Calculated properties

Q: What does PBE give for MgCdZnS3 (P3m1) ((0001) biaxial strain, ε = -1.2%)?
A: The electron effective mass is 0.19 m_e.

Q: What does LDA give for ordered AlP0.5As0.5 (R3m)?
A: The electron effective mass is 0.31 m_e.

Q: What does LDA give for Ge4SSe2Te (Pm) (remark: doubtful)?
A: The electron effective mass is 0.22 m_e.

Task: estimate the revPBE result for GaAlInB5N8 (Pm).
Answer: electron effective mass 0.76 m_e

Q: What does PBEsol give for Sn3GeSi2N8 (Pm) ((001) biaxial strain, ε = -1.5%)?
A: The electron effective mass is 0.25 m_e.

Q: What does r2SCAN give for HfZr3S8 (Amm2)?
A: The electron effective mass is 0.24 m_e.

Q: What does AM05 give for ordered Hf0.5Zr0.5O2 (Pmmn) (-1% [100] uniaxial strain)?
A: The electron effective mass is 0.87 m_e.

Task: estimate the SCAN result for ordered Mg0.25Zn0.75O (Pmm2) (+1.5% equibiaxial strain in (001), other strain components zero).
Answer: electron effective mass 0.23 m_e

Task: estimate the PBE result for a sheet of Ga2SeS.
Answer: electron effective mass 0.19 m_e

Task: estimate the GLLB-SC result for Cs2Se (P63/mmc) (at 0.5 GPa).
Answer: electron effective mass 0.30 m_e

Q: What does vdW-DF-cx give for KTlAl2H8 (Cmmm)?
A: The electron effective mass is 0.34 m_e.

When unstrained ZnS (hexagonal (C6v)) is measured, the electron mass is 0.28 m_e (single crystal).
Task: estimate the PBEsol result for 15R-zinc monosulfide (under +2.25% shear between [1-100] and [0001]).
Answer: electron effective mass 0.17 m_e

Q: What does r2SCAN give for lead zirconate titanate 50/50 (Pb2ZrTiO6) (R3m)?
A: The electron effective mass is 1.29 m_e.

Task: estimate the r2SCAN result for YLuTa2O8 (P2).
Answer: electron effective mass 1.87 m_e

Q: What does PBEsol give for SnSi5C6 (P3m1)?
A: The electron effective mass is 0.44 m_e.

Q: What does r2SCAN give for ordered ZnTe0.25Se0.75 (P-43m)?
A: The electron effective mass is 0.13 m_e.

Q: What does r2SCAN give for Ga5BP6 (Cm)?
A: The electron effective mass is 0.31 m_e.

Q: What does PBE+D3(BJ) give for ordered Sn0.5Ge0.5S2 (P2/m) (under +4.5% shear between [010] and [001])?
A: The electron effective mass is 0.38 m_e.

Task: estimate the PBE result for monoclinic hafnium(IV) oxide ((001) biaxial strain, ε = +2%).
Answer: electron effective mass 1.48 m_e

Task: estimate the PBE result for Cd2HfSnO6 (I4/m).
Answer: electron effective mass 0.23 m_e

Task: estimate the PBEsol result for LuBi2O4Cl (P4/mmm).
Answer: electron effective mass 0.25 m_e

Task: estimate the PBE result for rorisite (CaFCl) (P4/nmm).
Answer: electron effective mass 0.71 m_e

Task: estimate the PBEsol+U result for NiBi2SiO6 (R3) (remark: doubtful: this method may have relaxed the cell to another structure than the given one).
Answer: electron effective mass 0.33 m_e

Q: What does PBEsol give for CaVAsO6 (Cm) (+1% equibiaxial strain in (001), other strain components zero) (remark: doubtful)?
A: The electron effective mass is 4.58 m_e.

Q: What does PBE give for LaLuAl2O6 (Pmma) (Pmma order with 67% unlike pairs)?
A: The electron effective mass is 0.83 m_e.

Q: What does r2SCAN give for GeTiO4 (Cmmm)?
A: The electron effective mass is 0.64 m_e.

Task: estimate the PBE+D3(BJ) result for ReSSe (P-1) ((001) biaxial strain, ε = +1%).
Answer: electron effective mass 0.69 m_e

Q: What does PBE+D3 give for LiSbSe2 (R-3m)?
A: The electron effective mass is 0.17 m_e.

Q: What does PBEsol give for Y2ScGaN4 (P2/m)?
A: The electron effective mass is 0.20 m_e.

Task: estimate the mBJ result for ScInO3 (Cm).
Answer: electron effective mass 0.44 m_e

Task: estimate the PBE result for Cd2ZnSSe2 (I-4m2).
Answer: electron effective mass 0.08 m_e

Task: estimate the PBE result for LuYAl2O6 (R32).
Answer: electron effective mass 0.63 m_e